| Compound | Symmetry | System | Method | Result |
|---|---|---|---|---|
| ordered Zr0.75Ti0.25O2 | R-3m | - | PBEsol | unit-cell parameter a 3.554 Å; cell length c 34.28 Å; calculated density 5.970 g/cm^3; mean distance to the closest neighbouring atom 2.127 Å |
| TiWNi4 | C2/m | ε_biax = -1% in the (010) plane | PBE | unit-cell parameter a 8.476 Å; lattice parameter b 2.784 Å; cell length c 6.851 Å; calculated density 10.47 g/cm^3; mean distance to the closest neighbouring atom 2.548 Å; shortest center-to-vertex distance in the W coordination polyhedron 2.561 Å |
| LiAu2 | P-3m1 | - | PBEsol | unit-cell parameter a 2.824 Å; cell length c 6.838 Å; calculated density 14.10 g/cm^3; mean distance to the closest neighbouring atom 2.685 Å; shortest center-to-vertex distance in the Li coordination polyhedron 2.685 Å; maximum first-shell bond length around lithium 2.824 Å |
| Y6AlC2Pb | P4/mmm | - | LDA | unit-cell parameter a 4.803 Å; cell length c 9.608 Å; calculated density 5.932 g/cm^3; mean distance to the closest neighbouring atom 2.595 Å; shortest center-to-vertex distance in the Y coordination polyhedron 2.395 Å; maximum first-shell bond length around yttrium 2.409 Å |